Calculated properties

Crystal; Space group; System; Method; Remark; Result; measured
L12 NbRu3; -; uniaxial strain ε = +1% along [001]; PBEsol; -; "average DOS within approximately ±0.2 eV of the Fermi level 1.075 states/eV per atom; Fermi-surface average of v_F 4.934 10⁵ m/s; strain energy per atom 1.055 meV per atom; uniaxial stress (tension positive) 2.555 GPa"; -
monoclinic NaAlSnTe2Se2; C2; -; PBEsol; -; "hole effective mass m_h* harmonically averaged over directions 0.409 mₑ; Hill-averaged shear modulus G_H 7.65 GPa; VRH Young's modulus 20.01 GPa; highest Gamma-point phonon wavenumber of the calculated cell 373.1 cm-1; excess enthalpy over a mechanical mixture of I-4 NaAlSnSe4 and I-4 NaAlSnTe4 -1.727 meV per atom; polycrystalline Poisson's ratio ν (Hill average) 0.308"; -
hexagonal Au2Sn3In; P-6m2; -; SevenNet-l3i5 (machine-learned potential); -; average volume per atom 25.3 Å³ per atom; -
Ti8PbGe3; Imm2; -; r2SCAN; -; average nearest-neighbor distance around Pb (CN = 11) 2.894 Å; -
cubic Nb6GePt; Pm-3; -; HSE06; -; average volume per atom 17.0 Å³ per atom; -
trigonal CaInAlGe2; P3m1; -; MACE-MPA-0 (machine-learned potential); -; average volume per atom 23.8 Å³ per atom; -
HfS2; R-3m; -; HSE06; -; calculated energy band gap 1.77 eV; HfS2 (C6): band gap 1.96 eV (indirect)
rhombohedral Al4BAs3P2; R3m; -; HSE06; -; electron effective mass m* 0.16 mₑ; -
MgZnSi; F-43m; on the lattice of MgZnGa; GAM; -; "average DOS within approximately ±0.2 eV of the Fermi level 0.237 states/eV per atom; Fermi-surface average of v_F 7.796 10⁵ m/s; isotropically averaged Drude plasma energy 4.222 eV; ρ_0λ averaged over transport directions 22.17 10⁻¹⁶ Ω m²"; -
tetragonal tantalum tetratelluride; P4/mcc; [110], [001] shear strain component = +3.38%; r2SCAN; -; "strain energy per atom 1.573 meV per atom; shear stress component 0.496 GPa"; -
Mg2V2O7; C2/m; -; PBEsol; doubtful; electron effective mass m* 2.25 mₑ; -
BaCaTe2; P4/mmm; -; HISS; -; calculated energy band gap 2.58 eV; -